With PBEsol on r2SCAN geometries, we obtain for Na diffusion by exchange with a vacancy in cubic C1 Ta1 (space group Fm-3m) (substituting for Ta, as a complex with a vacant Ta site) (remark: not checked against measurements) a solute-vacancy binding energy (positive if they attract) of -0.18 eV.

Calculations on Ge diffusion by exchange with a vacancy in hexagonal N1 Nb1 (space group P-6m2) (substituting for N, as a complex with a vacant N site) with optB86b-vdW on r2SCAN geometries (remark: not checked against measurements; a structure wasn't relaxed in its final electronic state) yield a solute-vacancy binding energy (positive if they attract) of 0.34 eV.

With optB86b-vdW on r2SCAN geometries, we obtain for Ru migration by the vacancy mechanism in Ni2Al3 (space group P-3m1) (on Ni's site, paired with a vacancy of Ni) (remark: not checked against measurements) a solute-vacancy binding energy (positive if they attract) of 0.09 eV.

Calculations on Ir diffusion by exchange with a vacancy in cubic C1 Zr1 (space group Fm-3m) (substituting for Zr, as a complex with a vacant Zr site) with DFT (r2SCAN) (remark: not checked against measurements) yield a solute-vacancy binding energy (positive if they attract) of 2.03 eV.